DFT results

| crystal | space group | system | method | electron affinity [eV] |
|---|---|---|---|---|
| monoclinic Pb$_2$PdCl$_6$ | P2$_1$/c | (001) surface plane, 12.1 Å film | HISS+SOC | 4.21 |